crystal & symmetry & system & functional & remark & formation energy [eV] \\
\hline
In7 Rh4 Y3 & P1̄ & neutral In self-interstitial, 28-atom cell, μi = μi(pure element) & vdW-DF-cx & doubtful: it includes the strain energy of another functional's geometry & 0.83 \\
Y2ScGa9 & P4/mmm & neutral Ga vacancy (site 3 of 4), 48-atom cell, from the pure elements & PBEsol & - & 1.00 \\
Mg1 Ni4 Sc1 & F4̄3m & neutral Mg antisite on the Ni site, 24-atom cell, μi = μi(pure element) & r²SCAN & - & 1.15 \\
C6 Hf3 Nb1 Ta2 & P1̄ & neutral C vacancy (next to 3 Hf, 2 Nb and 1 Ta), 24-atom cell, μi = μi(pure element) & PET-OMAD-S (machine-learned potential) & - & 1.25 \\
Ag4 As3 Sb1 Sr2 & P4̄m2 & neutral As vacancy (8-fold site), 30-atom cell, μi = μi(pure element) & HSE06 & doubtful: it includes the strain energy of another functional's geometry & 0.12 \\
Hf4 Ir1 Zn3 & Pmmm & neutral Hf vacancy (next to 8 Zn), 32-atom cell, μi = μi(pure element) & PET-MAD-S 1.6 (machine-learned potential) & - & 1.23 \\
Mo1 Rh1 Zr2 & Fm3̄m & neutral Zr antisite on the Rh site, 32-atom cell, μi = μi(pure element) & LDA & doubtful: it includes the strain energy of another functional's geometry & 1.37 \\
strontium pyroantimonate weberite & - & neutral Sb vacancy (site 1 of 2), 44-atom cell, μi = μi(pure element) & GAM & doubtful: it includes the strain energy of another functional's geometry & 13.09 \\
Hf1 Pd3 Te10 V1 & P1 & neutral Te vacancy (site 9 of 10), 30-atom cell, μi = μi(pure element) & r²SCAN & doubtful: it includes the strain energy of another functional's geometry & 1.23 \\
Ga1 Sr1 Zn1 & Imm2 & neutral Sr vacancy (16-fold site), 24-atom cell, μi = μi(pure element) & rev-vdW-DF2 & doubtful: it includes the strain energy of another functional's geometry & 2.16 \\
Sn4BiTe5 & R-3m & neutral Te vacancy (site 1 of 3), 30-atom cell, from the pure elements & SevenNet-0 (machine-learned potential) & - & 1.59 \\
Cd2Zn2S3Te & Pm & neutral Zn-on-Cd antisite (next to 3 S and 1 Te), 32-atom cell, from the pure elements & r2SCAN+SOC & doubtful: it includes the strain energy of another functional's geometry & -0.27 \\
Br6 Cs2 Mo1 & Fm3̄m & neutral He interstitial, 36-atom cell, μi = μi(pure element) & PET-OMat-S (machine-learned potential) & - & 0.17 \\
MgHfTi2O7 & C2 & neutral Li interstitial, 33-atom cell, from the pure elements & r2SCAN+rVV10 & doubtful: it includes the strain energy of another functional's geometry & -0.76 \\
Ge3 Mg4 Sn1 Sr2 & P4̄m2 & neutral Mg vacancy (site 3 of 3), 30-atom cell, μi = μi(pure element) & PBEsol & - & 0.50 \\
Ca2 I1 K1 O6 & R3 & neutral Ca antisite on the I site, 40-atom cell, μi = μi(pure element) & BLYP & doubtful: it includes the strain energy of another functional's geometry & 1.17 \\
Ag1 Al6 & I4/mmm & neutral Al vacancy (site 3 of 3), 35-atom host supercell, Ag-rich regime & LAK & doubtful: it includes the strain energy of another functional's geometry & 0.61 \\
O8 Sn1 V3 & P2 & neutral vanadium vacancy (site 2 of 3), 24-atom cell, μi = μi(pure element) & PBEsol & - & 5.00 \\
Ga6 S1 Se5 & P3m1 & neutral Se vacancy (site 2 of 5), 36-atom cell, μi = μi(pure element) & r2SCAN+D3(BJ) & - & 3.18 \\
Al3 As7 Ga4 & R3 & neutral Al self-interstitial, 42-atom cell, μi = μi(pure element) & r²SCAN & doubtful & 3.78 \\
Al1 Cr1 Se3 & Cmc2₁ & neutral Se antisite on the Al site, 30-atom cell, μi = μi(pure element) & HSE06 & doubtful: it includes the strain energy of another functional's geometry & 4.18 \\
Cd7 S2 Se6 Sn1 & Cm & neutral Cd vacancy (site 6 of 7), 32-atom cell, μi = μi(pure element) & vdW-DF-cx & doubtful: it includes the strain energy of another functional's geometry & 1.76 \\
In1 La1 O1 Se2 & Aem2 & neutral Se vacancy (next to 1 In), 30-atom cell, μi = μi(pure element) & HSE06 & doubtful: it includes the strain energy of another functional's geometry & 1.57 \\
Al1 As4 Ga2 In1 & I4̄ & neutral Ga antisite on the Al site, 32-atom cell, μi = μi(pure element) & r2SCAN+D3(BJ)-ATM & - & 0.34 \\